Simulation summary

crystal; space group; case; method; remark; result
LaAgW2O8; C2/m; -; GGA-PBE; -; calculated bandgap 2.8 eV
(110)-oriented chalcopyrite copper aluminum disulfide surface; -; 7.4 Å slab; PET-OMAD-S (machine-learned potential); -; surface energy per unit area 0.6 J/m2
KBi2; Fd-3m; Cs substituting for K, 1 in 8; optB86b-vdW; doubtful: it includes the strain energy of another functional's geometry; ΔE_sub -0.1 eV
Ti2WSi6; C222; neutral Ti-on-W antisite, 36-atom cell, from the pure elements; optB88-vdW; doubtful: it includes the strain energy of another functional's geometry; ΔE_f -0.6 eV